PBEsol gives zirconium tin carbide MAX phase (P63/mmc) an electrical resistivity anisotropy ratio (max/min) of 1.79, a smallest principal value of the phonon-limited resistivity tensor at 300 K of 14.62 micro-ohm cm, a resistivity of a square wire of width 8 nm at 300 K of 27.6 micro-ohm cm, a Drude relaxation time at 300 K of 12.8 fs, a plasma frequency (PBEsol) of 4.72 eV and a phonon contribution to the electrical resistivity at 77 K (Ziman formula) of 2.37 micro-ohm cm.
PBEsol gives antiperovskite Lu3InN (Pm-3m) an electrical resistivity anisotropy ratio (max/min) of 1.00, a smallest principal value of the phonon-limited resistivity tensor at 300 K of 21.10 micro-ohm cm, a resistivity of a square wire of width 8 nm at 300 K of 47.6 micro-ohm cm, a Drude relaxation time at 300 K of 20.2 fs, a plasma frequency (PBEsol) of 3.39 eV and a phonon contribution to the electrical resistivity at 77 K (Ziman formula) of 3.40 micro-ohm cm.